With rev-vdW-DF2, we obtain for an ordered monolayer of the phosphonic acid C6H6F9O3P (R-PO(OH)2 → RPO3H* + ½ H2, R = 1H,1H,2H,2H-perfluorohexyl) on bare Cu(111) (3.04 molecules per nm², 1 per cell) (remark: this kind of calculation missed its lab check; such tilts were far too large) an inclination of the molecular tails to the surface normal of 50 deg.

With rev-vdW-DF2, we obtain for an ordered monolayer of the carboxylic acid C9H18O2 (R-COOH → RCOO* + H*, R = octyl, H* on a surface anion) on unmodified HfO2(-111) in the monoclinic phase (Γ = 2.29 molecules nm⁻², 1/cell) (remark: this kind of calculation missed its lab check; such tilts were far too large) an inclination of the molecular tails to the surface normal of 79 deg.

With rev-vdW-DF2, we obtain for an ordered monolayer of the carboxylic acid C7H6O2 (R-COOH → RCOO* + H*, R = phenyl, H* on a surface anion) on bare α-Al2O3(0001) (2.56 molecules per nm², 1 per cell) (remark: this kind of calculation missed its lab check; such tilts were far too large) an inclination of the molecular tails to the surface normal of 82 deg.

With rev-vdW-DF2, we obtain for an ordered monolayer of the sulfonic acid C10H5F17O3S (R-SO3H → RSO3* + H*, R = 1H,1H,2H,2H-perfluorodecyl, H* on a surface anion) on bare Cu2O(111) (1.61 molecules per nm², 1 per cell) (remark: this kind of calculation missed its lab check; such tilts were far too large; a non-stoichiometric surface may be more stable; includes a rearrangement of the surface) an inclination of the molecular tails to the surface normal of 68 deg.

With rev-vdW-DF2, we obtain for an ordered monolayer of the amine C12H27N (R-NH2 → RNH2*, R = dodecyl) on bare W(110) (3.54 molecules per nm², 1 per cell) (remark: this kind of calculation missed its lab check; such tilts were far too large) an inclination of the molecular tails to the surface normal of 53 deg.

Calculations on an ordered monolayer of the thiol C18H38S (R-SH → RS* + H*, R = octadecyl, H* on a surface anion) on unmodified WO3(001) in the monoclinic phase (Γ = 1.84 molecules nm⁻², 1/cell) with rev-vdW-DF2 (remark: this kind of calculation missed its lab check; such tilts were far too large; protons moved, so the layer isn't quite the equation's product) yield an inclination of the molecular tails to the surface normal of 71 deg.

With rev-vdW-DF2, we obtain for an ordered monolayer of the thiol C6H5F9S (R-SH → RS* + ½ H2, R = 1H,1H,2H,2H-perfluorohexyl) on pristine Ag(111) (Γ = 3.47 molecules nm⁻², 1/cell) (remark: this kind of calculation missed its lab check; without the metal adatoms that real thiolates bind; such tilts were far too large) an inclination of the molecular tails to the surface normal of 39 deg.

With rev-vdW-DF2, we obtain for an ordered monolayer of the phosphonic acid C10H6F17O3P (R-PO(OH)2 → RPO3H* + ½ H2, R = 1H,1H,2H,2H-perfluorodecyl) on pristine Au(111) (Γ = 2.75 molecules nm⁻², 1/cell) (remark: this kind of calculation missed its lab check; such tilts were far too large; without the herringbone reconstruction) an inclination of the molecular tails to the surface normal of 49 deg.

With rev-vdW-DF2, we obtain for an ordered monolayer of the phosphonic acid C6H7O3P (R-PO(OH)2 → RPO3H* + ½ H2, R = phenyl) on unmodified TiN (100) surface (Γ = 3.74 molecules nm⁻², 1/cell) (remark: this kind of calculation missed its lab check; such tilts were far too large) an inclination of the molecular tails to the surface normal of 36 deg.

With rev-vdW-DF2, we obtain for an ordered monolayer of the silanetriol C6H7F9O3Si (O-H* + R-Si(OH)3 → O-Si(OH)2R* + H2O, R = 1H,1H,2H,2H-perfluorohexyl) on α-cristobalite SiO2(101) (4.9 single silanols/nm²) (Γ = 2.45 molecules nm⁻², 1/cell) (remark: this kind of calculation missed its lab check; such tilts were far too large; the silanes aren't cross-linked) an inclination of the molecular tails to the surface normal of 46 deg.

With rev-vdW-DF2, we obtain for an ordered monolayer of the thiol C8H18S (R-SH → RS* + ½ H2, R = octyl) on bare Pt(111) (3.75 molecules per nm², 1 per cell) (remark: this kind of calculation missed its lab check; such tilts were far too large) an inclination of the molecular tails to the surface normal of 49 deg.

With rev-vdW-DF2, we obtain for an ordered monolayer of the phosphonic acid C12H27O3P (R-PO(OH)2 → RPO3H* + H*, R = dodecyl, H* on a surface anion) on anatase-type TiO2 with a clean exposed (101) plane (Γ = 2.58 molecules nm⁻², 1/cell) (remark: this kind of calculation missed its lab check; such tilts were far too large) an inclination of the molecular tails to the surface normal of 64 deg.

With rev-vdW-DF2, we obtain for an ordered monolayer of the thiol C10H5F17S (R-SH → RS* + H*, R = 1H,1H,2H,2H-perfluorodecyl, H* on a surface anion) on bare wurtzite ZnO(10-10) (2.98 molecules per nm², 1 per cell) (remark: this kind of calculation missed its lab check; such tilts were far too large) an inclination of the molecular tails to the surface normal of 43 deg.

Calculations on an ordered monolayer of the phosphonic acid C12H27O3P (R-PO(OH)2 → RPO3* + H2, R = dodecyl) on pristine Co(0001) (Γ = 4.76 molecules nm⁻², 1/cell) with rev-vdW-DF2 (remark: this kind of calculation missed its lab check; such tilts were far too large) yield an inclination of the molecular tails to the surface normal of 36 deg.

With rev-vdW-DF2, we obtain for an ordered monolayer of the thiol C18H38S (R-SH → RS* + H*, R = octadecyl, H* on a surface anion) on unmodified AlN (10-10) surface (Γ = 3.24 molecules nm⁻², 1/cell) (remark: this kind of calculation missed its lab check; such tilts were far too large) an inclination of the molecular tails to the surface normal of 52 deg.

With rev-vdW-DF2, we obtain for an ordered monolayer of the thiol C11H24OS (R-SH → RS* + ½ H2, R = 11-hydroxyundecyl) on pristine Mo(110) (Γ = 4.77 molecules nm⁻², 1/cell) (remark: this kind of calculation missed its lab check; such tilts were far too large) an inclination of the molecular tails to the surface normal of 35 deg.